We ran HSE06 on Cs(Rb) in Rb2TeO2F4 (space group I4/m) (substituted fraction x = 1/8) and found that its substitution energy is 0.0 eV.
When Te(Mg) in MgO2 (space group Pa-3) (substituted fraction x = 1/16) is calculated with HSE06, the substitution energy is 10.1 eV.
When Sc substituting for Nb in NbIr3 (space group Pm-3m) (1 in 8) is calculated with vdW-DF-cx (remark: doubtful: it includes the strain energy of another functional's geometry), the substitution energy is -0.6 eV.
When As substituting for C (4-fold site) in GeSi3C3Sn (space group Amm2) (1 in 12) is calculated with HSE06, the substitution energy is 1.4 eV.
We ran HSE06 on Br(Se) (next to 3 Mg and 3 Pb) in MgPbSe2 (space group C2/m) (substituted fraction x = 1/16) (remark: doubtful: it includes the strain energy of another functional's geometry) and found that its substitution energy is 0.6 eV.
We ran r2SCAN-L on Ca substituting for Ta in NiTa2O6 (space group P42/mnm) (1 in 8) (remark: doubtful: it includes the strain energy of another functional's geometry) and found that its substitution energy is 5.2 eV.
When Hf(Ti) in TiRuAl5 (space group P4/mmm) (substituted fraction x = 1/4) is calculated with LDA (remark: doubtful: it includes the strain energy of another functional's geometry), the substitution energy is -0.1 eV.
We ran BLYP on Cu(Co) (site 2 of 2) in CaCo2P2 (space group P3_221) (substituted fraction x = 1/12) (remark: doubtful: it includes the strain energy of another functional's geometry) and found that its substitution energy is 1.4 eV.
When In(Bi) (9-fold site) in Ba10Bi4O3 (space group I4/mmm) (substituted fraction x = 1/8) is calculated with SevenNet-0 (machine-learned potential), the substitution energy is 1.6 eV.
When Al(Ga) in orthorhombic Ga2Se3 (space group Imm2) (substituted fraction x = 1/18) is calculated with r2SCAN+rVV10, the substitution energy is -0.7 eV.
We ran optB86b-vdW on Sn(Sb) (site 4 of 4) in Ga5AlAs2Sb4 (space group Pmm2) (substituted fraction x = 1/8) (remark: doubtful: it includes the strain energy of another functional's geometry) and found that its substitution energy is 0.7 eV.
We ran rVV10 on Hf(Mo) (site 3 of 4) in W2Mo7Pt3 (space group Pm) (substituted fraction x = 1/14) (remark: doubtful: it includes the strain energy of another functional's geometry) and found that its substitution energy is -0.5 eV.
When Te(S) (site 1 of 3) in orpiment (As2S3) (space group P2_1/c) (substituted fraction x = 1/24) is calculated with r2SCAN+D3(BJ), the substitution energy is 0.5 eV.
When Sn(Ge) (site 2 of 5) in Ge5Si (space group P2_1) (substituted fraction x = 1/20) is calculated with r2SCAN+SOC (remark: doubtful: it includes the strain energy of another functional's geometry), the substitution energy is 0.4 eV.
We ran HSE06 on Ta(Ti) in CaTiGeO5 (space group C2/c) (substituted fraction x = 1/4) (remark: doubtful: it includes the strain energy of another functional's geometry) and found that its substitution energy is 1.3 eV.
When Sr(La) in La6NbO12 (space group R-3) (substituted fraction x = 1/12) is calculated with PBEsol, the substitution energy is 3.9 eV.
When Cd(Nb) in Heusler NbCo2Al (substituted fraction x = 1/8) is calculated with PBEsol, the substitution energy is 1.3 eV.
We ran PET-OMat-S (machine-learned potential) on In(Mg) (13-fold site) in Mg6PtGa2 (space group P31m) (substituted fraction x = 1/36) and found that its substitution energy is 0.2 eV.
When S(O) in Lu2O3 (space group R-3c) (substituted fraction x = 1/18) is calculated with optB88-vdW (remark: doubtful: it includes the strain energy of another functional's geometry), the substitution energy is 3.6 eV.
We ran SG4 on As(Te) (next to 3 Cd and 1 Mg) in Mg2Cd2STe3 (space group P1) (substituted fraction x = 1/12) and found that its substitution energy is 1.6 eV.
We ran r2SCAN+D3(BJ)-ATM on N(O) (next to 2 Ir) in Ca2Ir2O7 (space group I4_1/amd) (substituted fraction x = 1/28) and found that its substitution energy is 2.3 eV.
We ran HSE06 on Ni(Pt) in TaPt (space group P4/nmm) (substituted fraction x = 1/16) (remark: doubtful: it includes the strain energy of another functional's geometry) and found that its substitution energy is 1.1 eV.
When In substituting for Cu (site 1 of 2) in Sr2Cu3O5 (space group Cmmm) (1 in 12) is calculated with HSE06, the substitution energy is -1.3 eV.
We ran r2SCAN on Ni(Cu) (4-fold site) in Cu5ZnO8 (space group I-4m2) (substituted fraction x = 1/10) (remark: doubtful: it includes the strain energy of another functional's geometry) and found that its substitution energy is -0.7 eV.